Relaxed structures from a DFT study of W on Si's site at the Si core of the basal 90° Shockley partial in SiC (P63mc)

They can include metastable forms and reference structures, such as a clean host or a free molecule. Learned potentials proposed many of the starting structures, and made any amorphous part.

The defect in the dipole's cell (C448Si447W, charge +2), relaxed in r2SCAN:
896
Lattice="19.5304 -20.1947 -1.4829 17.7455 20.1947 1.5496 0 0 12.3107" pbc="T T T"
C 7.01 -2.978 -0.084
Si 5.332 -2.253 -0.102
C 19.101 -17.97 -0.024
Si 20.903 -17.346 -0.029
C 20.983 -15.452 -0.006
C 15.69 -15.422 -0.001
Si 17.468 -14.798 0.001
Si 22.777 -14.829 -0.002
C 17.499 -12.906 0.018
C 22.814 -12.923 0.023
Si 15.74 -12.27 0.02
Si 21.042 -12.288 0.022
Si 26.389 -12.321 0.044
C 10.428 -10.412 0.026
C 15.736 -10.394 0.036
C 21.052 -10.392 0.039
C 26.398 -10.401 0.049
Si 13.964 -9.774 0.036
Si 19.273 -9.761 0.041
Si 24.618 -9.757 0.046
C 8.648 -7.948 0.006
C 29.973 -7.831 0.05
Si 10.42 -7.352 0.038
C 31.809 -5.317 0.028
Si 6.934 -4.85 -0.032
Si 28.18 -4.607 0.043
C 33.723 -2.808 0.003
C 28.164 -2.622 0.025
Si 31.956 -2.154 -0.006
C 13.941 -7.898 0.052
C 19.25 -7.863 0.057
C 24.614 -7.837 0.058
Si 15.697 -7.256 0.059
Si 21.021 -7.235 0.06
Si 26.397 -7.195 0.059
C 10.412 -5.505 0.061
C 15.645 -5.374 0.081
C 20.97 -5.34 0.077
C 26.381 -5.266 0.068
Si 12.139 -4.816 0.083
Si 17.392 -4.728 0.083
Si 22.737 -4.702 0.081
C 12.084 -2.932 0.129
C 17.28 -2.834 0.104
C 22.628 -2.801 0.104
Si 15.481 -2.218 0.117
Si 20.791 -2.191 0.102
Si 26.234 -2.167 0.071
C 15.258 -0.333 0.144
C 20.581 -0.304 0.118
C 25.794 -0.308 0.099
Si 18.766 0.324 0.116
Si 23.99 0.376 0.13
Si 10.32 -2.406 0.155
Si 13.427 0.279 0.193
C 9.897 -0.573 0.451
C 8.309 -0.558 1.101
C 4.435 -2.875 1.45
Si 7.889 -2.39 1.442
C 2.927 -0.318 1.418
C 29.676 -0.227 1.439
Si 4.758 0.292 1.368
C 4.937 2.183 1.432
Si 6.778 2.766 1.439
Si 18.252 -17.331 1.519
C 23.656 -15.473 1.533
C 18.329 -15.44 1.536
Si 14.842 -14.769 1.541
Si 20.114 -14.812 1.537
Si 7.766 -7.345 1.538
C 7.779 -5.492 1.521
C 31.006 -2.774 1.547
Si 2.711 -2.213 1.455
Si 34.667 -2.187 1.536
Si 29.229 -2.089 1.536
C 34.869 -0.291 1.505
Si 36.682 0.334 1.511
Si 31.45 0.389 1.492
C 31.591 2.278 1.53
Si 33.372 2.888 1.534
C 6.82 4.674 1.494
C 12.207 9.776 1.55
Si 10.43 10.43 1.542
C 15.799 12.31 1.532
C 21.099 12.285 1.534
Si 17.584 12.932 1.529
Si 22.87 12.891 1.535
Si 12.242 12.969 1.528
C 17.642 14.825 1.509
C 22.907 14.765 1.512
Si 14.097 15.484 1.508
Si 19.434 15.453 1.503
C 19.55 17.35 1.473
Si 17.808 17.995 1.477
C 14.857 -12.891 1.556
C 20.151 -12.913 1.557
C 25.488 -12.948 1.576
Si 13.094 -12.264 1.56
Si 18.385 -12.281 1.56
Si 23.713 -12.3 1.567
C 13.088 -10.403 1.571
C 18.389 -10.393 1.576
C 23.725 -10.392 1.581
Si 11.314 -9.8 1.569
Si 16.615 -9.762 1.578
Si 21.942 -9.758 1.581
Si 27.291 -9.758 1.591
C 11.302 -7.942 1.577
C 16.589 -7.873 1.595
C 21.929 -7.852 1.596
C 27.296 -7.826 1.596
Si 13.054 -7.294 1.593
Si 18.352 -7.243 1.599
Si 23.707 -7.219 1.599
Si 29.082 -7.189 1.589
C 13.019 -5.422 1.618
C 18.297 -5.354 1.618
C 23.668 -5.312 1.615
C 29.096 -5.25 1.579
Si 9.541 -4.915 1.602
Si 14.752 -4.75 1.625
Si 20.053 -4.717 1.62
Si 25.448 -4.665 1.619
Si 30.932 -4.676 1.57
C 19.938 -2.821 1.639
C 25.374 -2.745 1.645
Si 18.125 -2.202 1.643
Si 23.494 -2.168 1.645
C 10.511 2.085 1.647
C 15.94 2.202 1.643
C 21.256 2.23 1.629
C 26.398 2.468 1.615
Si 12.304 2.768 1.644
Si 17.699 2.839 1.63
Si 22.979 2.893 1.625
Si 28.222 3.041 1.556
C 12.238 4.671 1.601
C 17.616 4.726 1.604
C 22.924 4.766 1.599
C 28.171 4.873 1.561
Si 8.627 5.283 1.56
Si 14.02 5.33 1.599
Si 19.376 5.369 1.599
Si 24.659 5.441 1.591
Si 29.957 5.461 1.556
C 8.636 7.216 1.554
C 13.992 7.238 1.576
C 19.34 7.259 1.578
C 24.646 7.303 1.576
C 29.952 7.322 1.568
Si 12.204 7.86 1.568
Si 17.557 7.881 1.575
Si 22.867 7.901 1.575
Si 28.18 7.931 1.569
C 17.55 9.772 1.556
C 22.857 9.768 1.561
Si 15.775 10.407 1.55
Si 21.087 10.401 1.555
Si 26.397 10.387 1.566
C 9.557 -3.086 1.666
C 14.653 -2.858 1.655
Si 12.867 -2.259 1.677
C 17.925 -0.316 1.657
C 23.242 -0.279 1.683
Si 16.105 0.309 1.674
Si 21.416 0.341 1.658
W 26.665 0.578 1.668
C 12.579 -0.377 1.759
Si 10.704 0.186 1.89
Si 7.491 0.207 2.748
C 5.617 -0.36 2.879
Si 28.901 0.534 2.931
Si 6.934 -4.85 3.045
C 7.01 -2.978 2.994
Si 5.331 -2.252 2.976
C 32.257 -0.268 3.029
Si 2.071 0.321 2.966
C 7.685 2.104 2.968
C 2.239 2.212 2.988
Si 4.056 2.825 2.98
Si 5.93 5.329 3.034
C 14.973 14.841 3.049
C 20.287 14.809 3.047
Si 22.069 15.424 3.042
Si 16.778 15.465 3.045
C 16.89 17.364 3.021
C 19.104 -17.97 3.055
Si 20.904 -17.345 3.05
C 20.984 -15.452 3.072
C 15.692 -15.422 3.076
Si 17.468 -14.798 3.078
Si 22.778 -14.829 3.076
C 17.5 -12.906 3.095
C 22.814 -12.923 3.1
Si 15.74 -12.271 3.098
Si 21.043 -12.288 3.1
Si 26.389 -12.321 3.122
C 10.429 -10.41 3.105
C 15.736 -10.394 3.113
C 21.052 -10.391 3.116
C 26.399 -10.401 3.127
Si 13.964 -9.774 3.114
Si 19.273 -9.76 3.118
Si 24.619 -9.755 3.124
C 8.647 -7.948 3.083
C 13.941 -7.898 3.129
C 19.251 -7.863 3.135
C 24.616 -7.834 3.135
C 29.974 -7.832 3.13
Si 10.42 -7.352 3.116
Si 15.696 -7.256 3.137
Si 21.022 -7.234 3.138
Si 26.4 -7.193 3.137
C 10.412 -5.505 3.139
C 26.389 -5.263 3.148
C 31.814 -5.323 3.112
Si 28.191 -4.606 3.119
C 33.738 -2.816 3.083
C 28.197 -2.626 3.096
Si 31.978 -2.159 3.077
Si 34.052 0.349 3.052
C 34.21 2.24 3.068
C 29.021 2.399 3.085
Si 9.544 2.691 3.138
Si 30.792 2.955 3.081
C 9.528 4.625 3.117
C 14.937 4.71 3.143
C 20.278 4.739 3.141
C 25.549 4.844 3.137
C 30.815 4.821 3.09
Si 11.32 5.294 3.13
Si 16.708 5.354 3.138
Si 22.026 5.39 3.138
Si 27.303 5.484 3.111
C 11.311 7.218 3.108
C 16.672 7.252 3.116
C 21.997 7.27 3.117
C 27.295 7.334 3.108
Si 9.531 7.859 3.093
Si 14.884 7.872 3.112
Si 20.217 7.888 3.114
Si 25.519 7.923 3.113
C 9.537 9.784 3.082
C 14.882 9.772 3.092
C 20.207 9.769 3.096
C 25.511 9.777 3.106
Si 13.105 10.413 3.086
Si 18.437 10.405 3.091
Si 23.736 10.392 3.098
C 13.125 12.328 3.07
C 18.456 12.3 3.071
C 23.738 12.262 3.079
Si 14.92 12.942 3.067
Si 20.233 12.921 3.069
C 15.645 -5.374 3.159
C 20.971 -5.339 3.155
Si 12.138 -4.816 3.16
Si 17.392 -4.728 3.161
Si 22.738 -4.7 3.158
C 12.084 -2.932 3.207
C 17.279 -2.835 3.181
C 22.63 -2.8 3.178
Si 10.319 -2.406 3.233
Si 15.481 -2.218 3.195
Si 20.795 -2.191 3.178
Si 26.29 -2.128 3.191
C 15.258 -0.334 3.222
C 20.59 -0.305 3.192
Si 18.771 0.324 3.191
Si 24.083 0.405 3.205
C 13.247 2.17 3.195
C 18.61 2.215 3.171
C 23.871 2.279 3.171
Si 15.019 2.818 3.177
Si 20.354 2.856 3.165
Si 25.548 3.004 3.224
Si 13.427 0.279 3.271
C 26.024 -0.214 3.368
C 9.897 -0.573 3.529
C 8.309 -0.558 4.178
Si 4.757 0.292 4.447
C 4.434 -2.874 4.528
Si 7.889 -2.39 4.519
Si 2.711 -2.213 4.533
C 2.925 -0.318 4.497
C 29.647 -0.203 4.47
C 4.936 2.183 4.51
Si 6.778 2.766 4.516
C 18.001 19.892 4.532
Si 18.25 -17.331 4.597
C 23.656 -15.473 4.611
C 18.329 -15.441 4.613
Si 14.84 -14.77 4.618
Si 20.113 -14.812 4.615
C 14.858 -12.891 4.634
C 20.151 -12.913 4.635
Si 13.095 -12.264 4.636
Si 18.385 -12.281 4.637
Si 23.713 -12.299 4.644
C 13.088 -10.402 4.649
Si 11.314 -9.8 4.647
Si 7.766 -7.345 4.616
C 7.779 -5.492 4.599
Si 30.931 -4.672 4.649
C 31.006 -2.766 4.625
Si 34.673 -2.188 4.618
Si 29.226 -2.069 4.611
C 34.883 -0.293 4.594
Si 36.687 0.334 4.594
Si 31.44 0.386 4.554
C 31.597 2.275 4.606
Si 33.374 2.887 4.61
Si 28.178 3.036 4.636
C 6.82 4.674 4.572
C 28.182 4.876 4.634
Si 8.627 5.283 4.638
Si 29.955 5.462 4.633
C 8.636 7.216 4.631
C 29.955 7.325 4.645
Si 12.204 7.86 4.645
Si 28.183 7.933 4.648
C 12.207 9.775 4.628
C 17.55 9.772 4.633
C 22.856 9.77 4.639
Si 10.431 10.429 4.621
Si 15.775 10.407 4.628
Si 21.086 10.401 4.632
Si 26.397 10.387 4.644
C 15.799 12.31 4.609
C 21.098 12.286 4.612
Si 17.584 12.932 4.607
Si 22.87 12.891 4.613
Si 12.244 12.966 4.609
C 17.642 14.825 4.587
C 22.907 14.766 4.59
Si 14.103 15.479 4.588
Si 19.434 15.453 4.581
C 19.551 17.35 4.551
Si 17.809 17.995 4.555
C 25.488 -12.948 4.654
C 18.389 -10.393 4.654
C 23.725 -10.392 4.659
Si 16.615 -9.762 4.656
Si 21.942 -9.758 4.659
Si 27.292 -9.757 4.669
C 11.302 -7.942 4.656
C 16.589 -7.874 4.673
C 21.929 -7.852 4.674
C 27.297 -7.825 4.674
Si 13.054 -7.294 4.67
Si 18.352 -7.243 4.677
Si 23.707 -7.217 4.677
Si 29.082 -7.185 4.668
C 13.019 -5.422 4.695
C 18.296 -5.355 4.695
C 23.669 -5.312 4.691
C 29.097 -5.246 4.66
Si 9.541 -4.915 4.679
Si 14.752 -4.751 4.702
Si 20.053 -4.716 4.697
Si 25.449 -4.66 4.693
C 9.557 -3.086 4.743
C 14.652 -2.859 4.732
C 19.939 -2.821 4.713
C 25.369 -2.746 4.714
Si 18.125 -2.203 4.719
Si 23.502 -2.164 4.713
C 17.927 -0.317 4.731
C 23.276 -0.276 4.738
Si 16.106 0.309 4.75
Si 21.436 0.342 4.723
C 10.511 2.085 4.724
C 15.941 2.202 4.72
C 21.254 2.23 4.706
C 26.441 2.391 4.721
Si 12.304 2.768 4.721
Si 17.7 2.839 4.707
Si 22.978 2.889 4.715
C 12.238 4.671 4.678
C 17.616 4.726 4.681
C 22.922 4.766 4.68
Si 14.02 5.331 4.676
Si 19.376 5.369 4.676
Si 24.657 5.449 4.678
C 13.993 7.238 4.653
C 19.34 7.259 4.656
C 24.643 7.309 4.655
Si 17.557 7.881 4.652
Si 22.866 7.903 4.654
Si 12.867 -2.259 4.755
C 12.578 -0.377 4.837
Si 10.704 0.186 4.968
Si 26.675 0.554 4.992
Si 7.491 0.207 5.826
C 5.617 -0.36 5.956
Si 2.071 0.321 6.047
Si 28.859 0.555 5.957
C 7.685 2.104 6.046
C 19.099 -17.97 6.135
Si 20.902 -17.346 6.129
C 20.982 -15.452 6.15
Si 6.934 -4.85 6.123
C 7.01 -2.978 6.072
Si 5.331 -2.252 6.054
C 32.242 -0.266 6.102
Si 34.042 0.35 6.128
C 2.239 2.212 6.067
C 34.208 2.24 6.146
C 29.021 2.402 6.149
Si 4.056 2.825 6.058
Si 30.782 2.954 6.148
Si 5.93 5.329 6.112
C 18.456 12.301 6.149
Si 14.921 12.941 6.146
Si 20.233 12.921 6.147
C 14.975 14.839 6.13
C 20.287 14.809 6.125
Si 22.069 15.425 6.12
Si 16.779 15.464 6.124
C 16.894 17.362 6.101
C 15.689 -15.423 6.153
Si 17.466 -14.799 6.155
Si 22.777 -14.829 6.154
C 17.499 -12.907 6.173
C 22.814 -12.923 6.178
Si 15.739 -12.271 6.175
Si 21.042 -12.288 6.177
Si 26.389 -12.321 6.2
C 10.429 -10.412 6.183
C 15.736 -10.394 6.191
C 21.052 -10.392 6.194
C 26.399 -10.401 6.204
Si 13.964 -9.774 6.192
Si 19.273 -9.76 6.196
Si 24.619 -9.755 6.201
C 8.648 -7.948 6.161
C 13.941 -7.898 6.207
C 19.251 -7.863 6.212
C 24.616 -7.835 6.213
C 29.974 -7.831 6.207
Si 10.42 -7.352 6.194
Si 15.696 -7.256 6.215
Si 21.022 -7.234 6.215
Si 26.399 -7.191 6.214
C 10.412 -5.505 6.217
C 15.645 -5.374 6.236
C 20.971 -5.339 6.231
C 26.385 -5.262 6.223
C 31.813 -5.321 6.19
Si 12.139 -4.816 6.238
Si 17.392 -4.728 6.238
Si 22.738 -4.699 6.233
Si 28.181 -4.591 6.194
C 22.63 -2.797 6.248
C 33.735 -2.814 6.161
C 28.172 -2.605 6.168
Si 31.973 -2.157 6.155
C 18.609 2.215 6.248
Si 9.545 2.691 6.215
Si 20.353 2.854 6.243
Si 25.563 2.987 6.248
C 9.528 4.625 6.194
C 14.936 4.71 6.221
C 20.277 4.738 6.219
C 25.546 4.84 6.21
C 30.816 4.822 6.165
Si 11.32 5.294 6.208
Si 16.708 5.354 6.215
Si 22.025 5.39 6.216
Si 27.301 5.48 6.18
C 11.311 7.218 6.186
C 16.672 7.252 6.194
C 21.996 7.271 6.196
C 27.295 7.333 6.184
Si 9.531 7.859 6.171
Si 14.884 7.872 6.189
Si 20.217 7.888 6.192
Si 25.52 7.923 6.192
C 9.537 9.784 6.16
C 14.883 9.772 6.17
C 20.207 9.769 6.174
C 25.511 9.778 6.184
Si 13.105 10.412 6.165
Si 18.436 10.406 6.169
Si 23.736 10.392 6.176
C 13.127 12.325 6.15
C 23.738 12.262 6.157
C 12.084 -2.932 6.285
C 17.279 -2.835 6.257
Si 10.32 -2.406 6.311
Si 15.481 -2.218 6.272
Si 20.796 -2.19 6.251
Si 26.234 -2.088 6.267
C 15.258 -0.334 6.298
C 20.595 -0.304 6.26
Si 13.427 0.279 6.348
Si 18.773 0.324 6.263
Si 24.053 0.373 6.314
C 13.247 2.17 6.272
C 23.869 2.263 6.25
Si 15.018 2.818 6.254
C 25.838 -0.228 6.426
C 9.897 -0.573 6.606
C 8.309 -0.558 7.256
C 29.626 -0.202 7.522
Si 4.758 0.292 7.524
C 4.435 -2.875 7.606
Si 7.889 -2.39 7.597
Si 2.711 -2.213 7.611
C 2.928 -0.318 7.575
Si 31.412 0.388 7.62
C 4.937 2.183 7.588
Si 6.778 2.766 7.594
C 6.82 4.674 7.649
C 19.55 17.35 7.631
Si 17.808 17.995 7.636
C 17.999 19.892 7.617
Si 18.245 -17.332 7.675
C 23.656 -15.473 7.689
C 18.326 -15.442 7.691
Si 14.837 -14.771 7.694
Si 20.111 -14.813 7.692
C 14.857 -12.892 7.712
C 20.15 -12.914 7.712
C 25.488 -12.948 7.731
Si 13.094 -12.265 7.713
Si 18.384 -12.282 7.715
Si 23.712 -12.3 7.722
C 13.088 -10.403 7.727
C 18.388 -10.394 7.731
C 23.724 -10.393 7.736
Si 11.314 -9.801 7.724
Si 16.614 -9.762 7.733
Si 21.942 -9.759 7.736
Si 27.292 -9.757 7.746
C 11.302 -7.942 7.733
C 27.296 -7.826 7.75
Si 7.766 -7.345 7.694
Si 13.054 -7.294 7.748
Si 29.08 -7.183 7.743
C 7.779 -5.492 7.677
C 29.091 -5.243 7.733
Si 30.924 -4.668 7.725
C 30.993 -2.764 7.7
Si 34.663 -2.187 7.697
Si 29.209 -2.065 7.676
C 34.858 -0.291 7.68
Si 36.676 0.334 7.676
C 31.59 2.275 7.678
Si 33.367 2.886 7.685
Si 28.171 3.037 7.693
C 28.18 4.876 7.707
Si 8.627 5.283 7.715
Si 24.66 5.441 7.747
Si 29.953 5.462 7.705
C 8.636 7.216 7.709
C 13.993 7.238 7.731
C 19.34 7.259 7.733
C 24.644 7.305 7.734
C 29.955 7.325 7.722
Si 12.204 7.861 7.723
Si 17.556 7.881 7.73
Si 22.867 7.902 7.732
Si 28.182 7.93 7.724
C 12.207 9.776 7.706
C 17.55 9.772 7.711
C 22.856 9.769 7.716
Si 10.431 10.43 7.698
Si 15.775 10.407 7.706
Si 21.087 10.401 7.71
Si 26.398 10.388 7.722
C 15.799 12.31 7.689
C 21.099 12.285 7.69
Si 17.584 12.932 7.685
Si 22.87 12.891 7.691
Si 12.243 12.967 7.687
C 17.642 14.825 7.667
C 22.907 14.766 7.668
Si 14.101 15.481 7.666
Si 19.434 15.453 7.66
C 16.588 -7.874 7.75
C 21.927 -7.853 7.751
Si 18.352 -7.243 7.754
Si 23.705 -7.219 7.754
C 13.02 -5.422 7.773
C 18.296 -5.354 7.773
C 23.664 -5.315 7.768
Si 9.542 -4.914 7.757
Si 14.752 -4.75 7.78
Si 20.053 -4.716 7.773
Si 25.442 -4.664 7.767
C 9.557 -3.086 7.821
C 14.653 -2.858 7.81
C 19.938 -2.821 7.789
C 25.348 -2.759 7.79
Si 12.867 -2.259 7.832
Si 18.125 -2.202 7.796
Si 23.483 -2.168 7.794
C 17.926 -0.316 7.805
C 23.214 -0.284 7.83
Si 16.106 0.31 7.825
Si 21.409 0.34 7.809
C 10.511 2.085 7.802
C 15.94 2.202 7.797
C 21.25 2.23 7.785
C 26.433 2.398 7.775
Si 12.304 2.768 7.799
Si 17.698 2.839 7.784
Si 22.979 2.885 7.78
C 12.238 4.671 7.756
C 17.615 4.726 7.758
C 22.922 4.764 7.757
Si 14.02 5.33 7.754
Si 19.375 5.369 7.753
C 12.579 -0.377 7.914
Si 10.705 0.186 8.045
Si 26.62 0.554 7.973
Si 7.492 0.207 8.903
C 5.618 -0.36 9.034
Si 28.795 0.563 8.977
C 7.01 -2.978 9.149
Si 5.332 -2.253 9.132
Si 2.071 0.321 9.123
C 7.685 2.104 9.123
C 2.238 2.212 9.145
Si 4.056 2.825 9.136
C 19.099 -17.97 9.21
Si 20.902 -17.346 9.205
C 20.982 -15.452 9.227
C 15.685 -15.423 9.231
Si 17.465 -14.799 9.233
Si 22.777 -14.829 9.231
C 8.648 -7.949 9.239
Si 6.934 -4.85 9.201
C 33.718 -2.806 9.241
C 28.155 -2.615 9.24
Si 31.948 -2.153 9.233
C 32.173 -0.258 9.199
Si 34.012 0.354 9.216
C 34.197 2.24 9.225
C 29.01 2.397 9.211
Si 30.773 2.953 9.214
C 30.812 4.82 9.24
Si 5.93 5.329 9.19
Si 9.531 7.859 9.249
C 9.537 9.784 9.237
C 14.882 9.772 9.248
Si 13.105 10.413 9.243
Si 18.436 10.406 9.247
C 13.125 12.328 9.229
C 18.456 12.301 9.227
C 23.739 12.262 9.235
Si 14.919 12.943 9.225
Si 20.233 12.921 9.225
C 14.972 14.842 9.209
C 20.287 14.809 9.203
Si 22.069 15.424 9.198
Si 16.777 15.465 9.202
C 16.887 17.365 9.18
C 17.498 -12.907 9.251
C 22.814 -12.924 9.255
Si 15.739 -12.271 9.253
Si 21.042 -12.289 9.255
Si 26.389 -12.321 9.277
C 10.429 -10.413 9.26
C 15.736 -10.394 9.269
C 21.051 -10.393 9.271
C 26.398 -10.401 9.282
Si 13.964 -9.775 9.269
Si 19.272 -9.761 9.273
Si 24.618 -9.757 9.278
C 13.941 -7.898 9.285
C 19.25 -7.864 9.29
C 24.614 -7.837 9.29
C 29.972 -7.829 9.284
Si 10.42 -7.352 9.271
Si 15.697 -7.256 9.292
Si 21.02 -7.236 9.293
Si 26.398 -7.196 9.29
C 10.412 -5.505 9.294
C 15.646 -5.374 9.314
C 20.967 -5.341 9.309
C 26.381 -5.272 9.297
C 31.806 -5.314 9.269
Si 12.139 -4.816 9.316
Si 17.392 -4.727 9.316
Si 22.734 -4.704 9.311
Si 28.175 -4.597 9.267
C 17.281 -2.834 9.336
C 22.619 -2.804 9.33
Si 15.482 -2.218 9.35
Si 20.787 -2.191 9.331
Si 26.221 -2.115 9.324
C 20.57 -0.305 9.342
Si 18.762 0.323 9.344
C 18.604 2.215 9.326
C 23.87 2.263 9.326
Si 9.545 2.691 9.293
Si 15.018 2.818 9.332
Si 20.348 2.856 9.318
Si 25.568 2.979 9.294
C 9.528 4.625 9.272
C 14.936 4.709 9.299
C 20.275 4.739 9.296
C 25.549 4.831 9.289
Si 11.32 5.294 9.286
Si 16.707 5.354 9.293
Si 22.023 5.39 9.289
Si 27.304 5.474 9.254
C 11.311 7.218 9.264
C 16.672 7.252 9.272
C 21.995 7.271 9.272
C 27.296 7.328 9.263
Si 14.884 7.872 9.267
Si 20.216 7.888 9.269
Si 25.521 7.923 9.267
C 20.207 9.769 9.252
C 25.512 9.777 9.261
Si 23.737 10.392 9.253
C 12.084 -2.932 9.362
Si 10.32 -2.406 9.388
C 15.259 -0.333 9.376
C 25.82 -0.242 9.439
Si 13.428 0.279 9.425
Si 24.009 0.374 9.376
C 13.247 2.17 9.35
C 9.897 -0.573 9.684
C 8.309 -0.558 10.334
Si 4.758 0.292 10.601
C 4.435 -2.875 10.683
Si 7.89 -2.39 10.675
Si 2.712 -2.213 10.688
C 2.928 -0.318 10.651
C 34.865 -0.291 10.744
C 29.396 -0.167 10.658
Si 36.679 0.334 10.747
Si 31.346 0.416 10.721
C 4.937 2.183 10.665
Si 6.778 2.766 10.672
C 6.82 4.674 10.727
C 17.642 14.826 10.743
C 22.907 14.765 10.745
Si 14.095 15.485 10.744
Si 19.434 15.453 10.737
C 19.55 17.35 10.707
Si 17.808 17.996 10.712
C 18 19.891 10.691
Si 18.247 -17.331 10.751
C 23.656 -15.473 10.766
C 18.327 -15.441 10.768
Si 14.841 -14.767 10.774
Si 20.112 -14.812 10.77
C 14.858 -12.889 10.79
C 20.15 -12.914 10.79
C 25.488 -12.948 10.809
Si 13.094 -12.266 10.79
Si 18.385 -12.282 10.792
Si 23.712 -12.3 10.8
C 13.087 -10.404 10.805
C 18.388 -10.393 10.809
C 23.724 -10.393 10.814
Si 11.314 -9.8 10.801
Si 16.615 -9.762 10.811
Si 21.941 -9.76 10.814
Si 27.291 -9.758 10.824
C 11.302 -7.942 10.811
C 16.588 -7.874 10.828
C 21.926 -7.855 10.829
C 27.295 -7.826 10.828
Si 7.766 -7.346 10.771
Si 13.054 -7.294 10.826
Si 18.352 -7.243 10.832
Si 23.703 -7.223 10.832
Si 29.078 -7.185 10.821
C 7.779 -5.492 10.754
C 23.66 -5.321 10.846
C 29.087 -5.242 10.811
Si 9.542 -4.915 10.835
Si 25.439 -4.681 10.839
Si 30.914 -4.66 10.802
C 30.964 -2.74 10.78
Si 34.663 -2.186 10.771
Si 29.157 -2.068 10.764
C 31.572 2.285 10.757
C 26.452 2.356 10.848
Si 22.97 2.89 10.849
Si 33.362 2.887 10.763
Si 28.196 3.018 10.771
C 12.238 4.671 10.834
C 17.615 4.726 10.837
C 22.919 4.766 10.831
C 28.179 4.859 10.787
Si 8.627 5.283 10.793
Si 14.02 5.33 10.832
Si 19.375 5.369 10.831
Si 24.654 5.449 10.813
Si 29.954 5.457 10.784
C 8.636 7.216 10.787
C 13.992 7.238 10.809
C 19.34 7.259 10.811
C 24.642 7.308 10.808
C 29.953 7.321 10.799
Si 12.204 7.861 10.801
Si 17.556 7.881 10.808
Si 22.865 7.903 10.808
Si 28.182 7.93 10.801
C 12.206 9.776 10.783
C 17.55 9.772 10.789
C 22.856 9.77 10.794
Si 10.43 10.431 10.776
Si 15.775 10.407 10.784
Si 21.087 10.401 10.788
Si 26.397 10.387 10.799
C 15.799 12.31 10.766
C 21.099 12.285 10.768
Si 17.584 12.932 10.763
Si 22.87 12.891 10.768
Si 12.241 12.971 10.765
C 13.02 -5.422 10.851
C 18.296 -5.354 10.851
Si 14.752 -4.75 10.858
Si 20.053 -4.717 10.853
C 9.557 -3.086 10.899
C 14.653 -2.858 10.887
C 19.938 -2.821 10.871
C 25.343 -2.781 10.855
Si 12.867 -2.259 10.91
Si 18.124 -2.202 10.876
Si 23.477 -2.173 10.87
C 17.923 -0.316 10.889
C 23.196 -0.285 10.901
Si 16.105 0.31 10.906
Si 21.394 0.338 10.883
C 10.511 2.085 10.88
C 15.939 2.202 10.876
C 21.246 2.23 10.86
Si 12.304 2.768 10.877
Si 17.698 2.839 10.863
C 12.579 -0.377 10.992
Si 26.479 0.529 10.962
Si 10.705 0.186 11.123
Si 7.492 0.207 11.981
C 5.618 -0.36 12.112
C 32.201 -0.258 12.244
Si 2.072 0.321 12.199
C 7.685 2.104 12.201
C 2.239 2.212 12.221
Si 4.056 2.825 12.213
Si 34.027 0.353 12.273
Si 28.818 0.58 12.31
C 34.199 2.241 12.299
C 29.027 2.421 12.313
Si 25.541 3.009 12.346
Si 30.791 2.965 12.306
C 9.528 4.625 12.35
C 30.815 4.827 12.324
Si 5.93 5.329 12.267
Si 27.305 5.476 12.328
C 11.311 7.218 12.341
C 16.672 7.252 12.35
C 27.296 7.327 12.339
Si 9.531 7.859 12.326
Si 14.884 7.872 12.345
Si 20.216 7.888 12.347
Si 25.52 7.921 12.344
C 9.537 9.784 12.315
C 14.882 9.772 12.326
C 20.207 9.769 12.33
C 25.511 9.776 12.339
Si 13.105 10.413 12.319
Si 18.436 10.406 12.324
Si 23.736 10.391 12.33
C 13.126 12.327 12.304
C 18.457 12.301 12.304
C 23.739 12.261 12.312
Si 14.919 12.944 12.301
Si 20.233 12.921 12.302
C 14.972 14.843 12.283
C 20.288 14.809 12.28
Si 22.069 15.424 12.276
Si 16.777 15.466 12.278
C 16.887 17.365 12.256
C 13.247 2.17 12.428
C 18.607 2.215 12.405
C 23.866 2.267 12.394
Si 9.545 2.691 12.371
Si 15.018 2.818 12.41
Si 20.351 2.856 12.397
C 14.936 4.71 12.377
C 20.277 4.739 12.374
C 25.545 4.843 12.35
Si 11.32 5.294 12.363
Si 16.707 5.354 12.371
Si 22.024 5.391 12.367
C 21.996 7.271 12.35
C 18.001 19.892 13.765
